Simulation summary

[PBEsol] cubic MgMo2O4 (No. 227): formation energy per atom = -1.83 eV per atom
[PBEsol] Cs2Li3I5 (C2/m), at 2 GPa: V/N = 33.1 A^3/atom
[PBEsol] Mg2Lu3In (P-3m1): Debye temperature Θ_D from the average sound velocity = 223.6 K
[r²SCAN+D3(BJ)-ATM+SOC] orthorhombic Hf2TaNbGe2 (No. 71): formation energy per atom = -0.68 eV per atom
[HSE06] monoclinic Ra2SrWO6 (No. 12): theoretical smallest valence-to-conduction band gap at the same k-point = 4.298 eV
[r2SCAN] monoclinic CaIn2Si2 (No. 12): V/N = 24.4 A^3/atom
[PBEsol] Sn4PbGeSi2 (Cm): formation energy per atom = 0.17 eV per atom
[TASK] rock-salt VC (Fm-3m), +1.12% shear strain between [110] and [001]: average DOS within approximately ±0.2 eV of the Fermi level = 0.503 states/eV per atom, average v_F = 5.212 10⁵ m/s